Computed values

At the LAK on r2SCAN geometries level, an O atom (bonded to 1 In, 1 Ga and 1 Zn; 2.64 Å from the defect) at an O vacancy holding one H (charge +1; as H on metal; the missing O was bonded to 2 Ga and 1 Zn; nearest metals Zn at 2.0 Å, Ga at 2.5 Å, Ga at 3.3 Å, In at 3.6 Å and In at 3.7 Å) in low-density a-InGaZnO4 model with ρ = 4.75 g·cm⁻³ (remark: such values missed their lab check; a learned potential made the glass; includes a lasting rearrangement of the glass) shows a C_Q(¹⁷O) of 5.03 MHz.
According to HSE06-D3(BJ)//r2SCAN+rVV10 with a CCSD(T) cluster correction, the etch step (*Si)2SiCl2 + HCl(g) → (*Si)SiCl3 + *SiH (HCl breaking the Si-Si back bond; once the site has reacted with 1 Cl2) on Si(100)-(2×1), with one Cl on each dimer atom (1.18 nm² cell) (remark: r2SCAN+rVV10 missed its lab check on barriers; includes the strain of a crowded layer) has an activation barrier relative to the adsorbed state of 1.93 eV, an apparent activation barrier relative to the separated reactants of 1.76 eV, a transition-state energy relative to the final state, ETS − EFS of 2.91 eV and a largest cumulative energy rise between any state and a later one on the reaction pathway of 1.93 eV.
According to r2SCAN+rVV10, the reaction AlCl3(g) → AlCl2* + Cl* (dissociative adsorption) at two neighbouring atoms of a step's edge (bare C and bare C) on H-covered 4H-SiC(0001) with bilayer steps, apart from the reacting sites (2.62 nm² supercell) (remark: this method missed its lab check on barriers; a higher saddle may lie on the way; a spin crossing wasn't calculated; the saddle covers only a later part of the step) has an activation barrier from the start of the path of 0.24 eV, a relative energy of the transition state (zero = separated reactants) of -1.50 eV and a reverse barrier height Eb,rev of 0.10 eV.
According to RPBE + defect scattering theory, an Ag_Ru center in RuAl (space group Pm-3m, cubic) (remark: not checked against measurements) has a Δρ0/c in the dilute limit of 3.62 μΩ cm per at.%.
At the ωB97M-V//ωB97X-D3(BJ) level, gaseous AlF2(C2H4) (name: (ethylene)difluoroaluminium) (remark: not checked against measurements) shows an adiabatic ionization energy (AIE) of 7.35 eV.
At the ωB97M-V//PBE0-D3(BJ) level, the gas-phase reaction AlH2F → AlH2 + F (remark: not checked against measurements) shows a molar enthalpy of reaction at 298 K of 664.6 kJ/mol.
According to rev-vdW-DF2//r2SCAN+rVV10, the reaction O-H* + HfCp(NMe2)3 → O-Hf(C5H5)(NMe2)2* + HNMe2 (HfCp(NMe2)3 = (cyclopentadienyl)tris(dimethylamido)hafnium) at a full inhibitor layer of trichloro(propyl)silane (bound by Si(nPr)Cl3 + H* → SiC3H7Cl2* + HCl; 2.5 per nm²), less one molecule per cell, on OH-terminated amorphous HfO2 (6.7 OH nm⁻²) (surface cell area 1.19 nm²) (remark: not checked against measurements; a surface atom is drawn up, over an unknown barrier; one patch of a glass that a learned potential made) has a reaction energy from the separated reactants to the adsorbed products of -0.46 eV and a reaction energy including product desorption, relative to the separated reactants of -0.02 eV.
According to unimolecular rate theory on r2SCAN-D4//PBE0-D3(BJ), gaseous cod (10 Pa in 100 Pa of N2, cod: 1,5-cyclooctadiene) (remark: the same calculation in ωB97M-V missed its lab check on main-group rates; faster routes may be missing) has a common logarithm of the total one-step unimolecular decomposition rate constant, in s⁻¹, at 100 °C of -22.5, a common logarithm of the total one-step unimolecular decomposition rate constant, in s⁻¹, at 200 °C of -15.0, a common logarithm of the total one-step unimolecular decomposition rate constant, in s⁻¹, at 300 °C of -10.1, a common logarithm of the total one-step unimolecular decomposition rate constant, in s⁻¹, at 400 °C of -6.6 and a T at which k_uni,tot = 0.01 s⁻¹ (one-step decomposition) of 585 °C.